First-principles data

* hydroxylated rutile SnO2 (110) surface with terminal and bridging OH densities of 4.7 and 4.7 nm⁻² respectively, reaction O-InEt2* + H2O → O-InEt(OH)* + C2H6 (co-reactant's ligand exchange; following O-H* + InEt3 → O-InEt2* + C2H6; the grafted In is bonded to one O and one OH of the surface), A = 1.29 nm² per surface cell: r2SCAN+rVV10 (remark: sensitive to the slab's thickness) interatomic distance of the newly created In-O bond in the reaction product 2.07 Å, interatomic distance of the newly created H-O bond in the reaction product 1.00 Å